Simulation summary

Within r2SCAN+rVV10, the band of the skeletal bend at C bonded to three C and Ru (mixed with the skeletal bend at CH2 bonded to two C; the highest in wavenumber of 4 such; one mode per cell) at the reacting site after the step Ru(EtCp)2 → C14H17Ru* + H* (Ru(EtCp)2 dissociates at a C-H bond of an ethyl's CH3) on Ir(111), with a quarter layer of O in fcc hollows (2×2) (1.0 nm² cell) (remark: not checked against measurements; the product may have lower forms) is found to have a per-cell infrared absorption intensity for light polarized normal to the surface of 0.0 km/mol. Within HSE06-D3(BJ)//r2SCAN+rVV10, the etch step (*O)3SiF + HF(g) → (*O)2SiF2 + *OH (HF breaking the Si-O back bond; biaxially strained by +4%) on α-cristobalite SiO2(101) surface with 4.9 single silanols/nm² (1.76 nm² cell) (remark: not checked against measurements) is found to have an adsorption energy ΔE_ads of the unreacted species (more negative = more strongly bound) of -0.73 eV, a product energy minus the sum of the isolated reactant energies of -0.23 eV and an E(product) − E(separated reactants) at the best site found of -0.36 eV. Within LDA on r2SCAN+rVV10 geometries, a free-standing (101) film of 8 cation layers cut from monoclinic (P21/c) HfO2 (with 3 H2O taken up on each face per 41 Å² cell) (remark: not checked against measurements; sensitive to the arrangement of H) is found to have a magnitude of the vacuum-level step across the film of 0.00 eV. Within HSE06 on r2SCAN geometries, an O atom (bonded to 2 Ga; to 3 Ga without the defect; 3.73 Å from the defect) at interstitial H (charge -1; as a hydroxyl; nearest metals Zn at 2.3 Å, Ga at 2.4 Å, Ga at 2.5 Å, Zn at 2.6 Å and Ga at 3.3 Å) in amorphous Ga-Zn mixed oxide with a molar Ga-to-Zn ratio of 2:1 (remark: such values missed their lab check; a learned potential made the glass; it may ionize in a larger cell; metals trap two of the electrons) is found to have a ¹⁷O NMR quadrupolar coupling parameter C_Q of 6.43 MHz. The band of the antisymmetric C-H stretch of CH3 bonded to N (2 modes per cell) at the reacting site before the step SiMe3* → SiMe2* + Me* (earlier: SiMe3(NMe2) dissociates at its bond to NMe2) on uncovered (0001) face of ruthenium (1.0 nm² cell) was studied in r2SCAN+rVV10 (remark: such values missed their lab check in r2SCAN+rVV10), where its intensity-weighted mean harmonic frequency equals 3012 cm^-1, its anharmonic wavenumber estimated from a Morse potential equals 2863 cm^-1 and its harmonic frequency with H replaced by D equals 2233 cm^-1. Within DFT-HSE06, an O vacancy with added H near the interface of HfO2 on GaN(0001) (0.8 Å into the amorphous HfO2 from interface 1, the Ga face, (0001), of GaN against HfO2) (remark: one site in one model; includes a wider rearrangement of the stack; a lower structure may be missing; not checked against measurements) is found to have a H binding energy, EF at the center of the GaN band gap, reference interstitial H 4.6 Å into amorphous HfO2, positive when bound of -0.20 eV. La/Na co-substituted Sr4Ti3O10 (Ruddlesden-Popper phase, 1 La and 1 Na replacing Sr in 2 f.u.) (lowest arrangement found, stress-free, space group P1, the ideal Ruddlesden-Popper cell's axes a ≤ b) was studied in DFT (LDA) (remark: not checked against measurements; the Ruddlesden-Popper cell can't hold tilts that may lower it), where its a-axis lattice constant equals 3.833 Å, its b equals 3.833 Å, its unit cell parameter c equals 27.807 Å, its V_cell/Z equals 204.28 Å^3, its average cation–anion–cation bond angle between linked octahedra equals 169.1 degrees and its maximum deviation from 90° of the angles between lattice vectors equals 0.1 degrees. Within HSE06-D3(BJ)//r2SCAN+rVV10, the etch step (*Ge)GeF3 + HF(g) + H2O(g) → *GeH + GeF4(g) + H2O(g) (HF breaking the last Ge-Ge back bond, with H2O as the proton's relay; once the site has reacted with 2 HF) on Ge(111), with one H on each top Ge atom (1.25 nm² cell) (remark: not checked against measurements; may include the relief of strain in an etched pit; other bonds change too; the product probably lies well above its usual form) is found to have a ΔE (separated reactants → separated products) of 1.41 eV.